Computed values

| Crystal | Symmetry | experiment | Functional | Result |
|---|---|---|---|---|
| cubic SrRbCl3 | No. 221 | - | r²SCAN+rVV10 shifted to the HSE06 gap | long-wavelength refractive index 1.57; optical permittivity ε_opt 2.47; real part of the complex refractive index at 589 nm 1.59; Abbe no. 46; energy at which direct absorption first reaches 1 per micrometre 6.24 eV; theoretical absorption threshold measured from the band-gap energy 0.24 eV |
| Ba5OS4 | I4 | - | r²SCAN+rVV10 shifted to the HSE06 gap | long-wavelength refractive index 2.09; optical permittivity ε_opt 4.35; real part of the complex refractive index at 589 nm 2.18; double refraction at long wavelengths 0.010; refractive-index anisotropy at 589 nm 0.010; Abbe no. 15 |
| triclinic MnCoRbCl6 | No. 1 | - | r²SCAN+U+rVV10 shifted to the HSE06 gap | long-wavelength refractive index 1.83; optical permittivity ε_opt 3.34; real part of the complex refractive index at 589 nm 2.07; double refraction at long wavelengths 0.237; refractive-index anisotropy at 589 nm 0.675; energy at which direct absorption first reaches 1 per micrometre 2.15 eV |
| orthorhombic ZnLaRbSe3 | No. 63 | - | r²SCAN+rVV10 shifted to the HSE06 gap | long-wavelength refractive index 2.28; optical permittivity ε_opt 5.19; real part of the complex refractive index at 589 nm 2.41; double refraction at long wavelengths 0.126; refractive-index anisotropy at 589 nm 0.156; Abbe no. 12 |
| Cs2SrBrCl3 | Immm | - | r²SCAN+rVV10 shifted to the HSE06 gap | long-wavelength refractive index 1.59; optical permittivity ε_opt 2.53; real part of the complex refractive index at 589 nm 1.61; double refraction at long wavelengths 0.009; refractive-index anisotropy at 589 nm 0.010; Abbe no. 44 |
| orthorhombic InLiNa2P2 | No. 72 | - | r²SCAN shifted to the HSE06 gap | long-wavelength refractive index 2.73; optical permittivity ε_opt 7.46; real part of the complex refractive index at 589 nm 3.22; double refraction at long wavelengths 0.178; refractive-index anisotropy at 589 nm 0.283; energy at which direct absorption first reaches 1 per micrometre 1.96 eV |
| rhombohedral LaCsPo2 | No. 166 | - | r²SCAN shifted to the HSE06 gap with spin–orbit coupling | long-wavelength refractive index 2.61; optical permittivity ε_opt 6.82; real part of the complex refractive index at 589 nm 3.36; double refraction at long wavelengths 0.175; refractive-index anisotropy at 589 nm 0.591; energy at which direct absorption first reaches 1 per micrometre 1.89 eV |
| monoclinic Dy2Te4O11 | No. 15 | - | r²SCAN shifted to the HSE06 gap | long-wavelength refractive index 2.08; optical permittivity ε_opt 4.34; real part of the complex refractive index at 589 nm 2.14; double refraction at long wavelengths 0.234; refractive-index anisotropy at 589 nm 0.261; Abbe no. 27 |
| thortveitite-type manganous pyrophosphate | - | refractive index = 1.695 (at 589 nm) | r²SCAN+U shifted to the HSE06 gap | long-wavelength refractive index 1.69; optical permittivity ε_opt 2.85; real part of the complex refractive index at 589 nm 1.70; double refraction at long wavelengths 0.023; refractive-index anisotropy at 589 nm 0.024; Abbe no. 67 |
| Ce2W3O12 | C2/c | - | r²SCAN+U shifted to the HSE06 gap | long-wavelength refractive index 1.96; optical permittivity ε_opt 3.84; real part of the complex refractive index at 589 nm 2.00; double refraction at long wavelengths 0.049; refractive-index anisotropy at 589 nm 0.052; Abbe no. 33 |
| monoclinic ScHoO2Se | No. 11 | - | r²SCAN shifted to the HSE06 gap | long-wavelength refractive index 2.28; optical permittivity ε_opt 5.22; real part of the complex refractive index at 589 nm 2.38; double refraction at long wavelengths 0.142; refractive-index anisotropy at 589 nm 0.175; Abbe no. 18 |
| orthorhombic CoCs2SiO4 | No. 36 | - | r²SCAN+U shifted to the HSE06 gap | long-wavelength refractive index 1.71; optical permittivity ε_opt 2.93; real part of the complex refractive index at 589 nm 1.74; double refraction at long wavelengths 0.010; refractive-index anisotropy at 589 nm 0.012; Abbe no. 44 |
| trigonal VRuCl6 | No. 157 | - | r²SCAN+U+rVV10 shifted to the HSE06 gap | long-wavelength refractive index 2.23; optical permittivity ε_opt 4.99; real part of the complex refractive index at 589 nm 2.70; double refraction at long wavelengths 0.593; refractive-index anisotropy at 589 nm 1.598; energy at which direct absorption first reaches 1 per micrometre 1.75 eV |
| TmInSnCl6 | P312 | - | r²SCAN+rVV10 shifted to the HSE06 gap | long-wavelength refractive index 1.94; optical permittivity ε_opt 3.78; real part of the complex refractive index at 589 nm 2.02; double refraction at long wavelengths 0.051; refractive-index anisotropy at 589 nm 0.055; Abbe no. 17 |
| orthorhombic Ga2Ba3N4 | No. 52 | - | r²SCAN shifted to the HSE06 gap | long-wavelength refractive index 2.45; optical permittivity ε_opt 5.99; real part of the complex refractive index at 589 nm 2.60; double refraction at long wavelengths 0.070; refractive-index anisotropy at 589 nm 0.080; energy at which direct absorption first reaches 1 per micrometre 2.91 eV |
| tetragonal MnTl2CsBr5 | No. 140 | - | r²SCAN+U+rVV10 shifted to the HSE06 gap | long-wavelength refractive index 2.01; optical permittivity ε_opt 4.03; real part of the complex refractive index at 589 nm 2.08; double refraction at long wavelengths 0.030; refractive-index anisotropy at 589 nm 0.039; Abbe no. 19 |
| triclinic C9H8CuN4O3 | No. 2 | - | r²SCAN+rVV10 shifted to the HSE06 gap | long-wavelength refractive index 1.74; optical permittivity ε_opt 3.04; real part of the complex refractive index at 589 nm 1.78; double refraction at long wavelengths 0.467; refractive-index anisotropy at 589 nm 0.509; Abbe no. 24 |
| monoclinic In2Sr3P4 | No. 15 | - | r²SCAN+rVV10 shifted to the HSE06 gap | long-wavelength refractive index 2.88; optical permittivity ε_opt 8.27; real part of the complex refractive index at 589 nm 3.35; double refraction at long wavelengths 0.182; refractive-index anisotropy at 589 nm 0.301; energy at which direct absorption first reaches 1 per micrometre 2.19 eV |
| tetragonal SnIn2CdBr6 | No. 99 | - | r²SCAN+rVV10 shifted to the HSE06 gap | long-wavelength refractive index 2.23; optical permittivity ε_opt 4.99; real part of the complex refractive index at 589 nm 2.47; double refraction at long wavelengths 0.021; refractive-index anisotropy at 589 nm 0.119; energy at which direct absorption first reaches 1 per micrometre 2.58 eV |
| monoclinic PuTb2Rb2S6 | No. 12 | - | r²SCAN+rVV10 shifted to the HSE06 gap | long-wavelength refractive index 2.14; optical permittivity ε_opt 4.58; real part of the complex refractive index at 589 nm 2.27; double refraction at long wavelengths 0.208; refractive-index anisotropy at 589 nm 0.311; energy at which direct absorption first reaches 1 per micrometre 2.27 eV |
| orthorhombic VBaOF4 | No. 29 | - | r²SCAN+U shifted to the HSE06 gap | long-wavelength refractive index 1.75; optical permittivity ε_opt 3.07; real part of the complex refractive index at 589 nm 1.80; double refraction at long wavelengths 0.176; refractive-index anisotropy at 589 nm 0.237; Abbe no. 16 |
| monoclinic CoK2I4 | No. 11 | - | r²SCAN+U+rVV10 shifted to the HSE06 gap | long-wavelength refractive index 1.85; optical permittivity ε_opt 3.44; real part of the complex refractive index at 589 nm 1.91; double refraction at long wavelengths 0.002; refractive-index anisotropy at 589 nm 0.005; Abbe no. 19 |
| monoclinic bismuth nickel oxide | No. 11 | - | r²SCAN+U shifted to the HSE06 gap | long-wavelength refractive index 2.89; optical permittivity ε_opt 8.36; real part of the complex refractive index at 589 nm 2.44; double refraction at long wavelengths 0.165; refractive-index anisotropy at 589 nm 0.341; energy at which direct absorption first reaches 1 per micrometre 1.51 eV |
| rhombohedral BiAgP2Se6 | No. 148 | - | r²SCAN+rVV10 shifted to the HSE06 gap | long-wavelength refractive index 3.07; optical permittivity ε_opt 9.42; real part of the complex refractive index at 589 nm 3.69; double refraction at long wavelengths 0.399; refractive-index anisotropy at 589 nm 0.569; energy at which direct absorption first reaches 1 per micrometre 2.23 eV |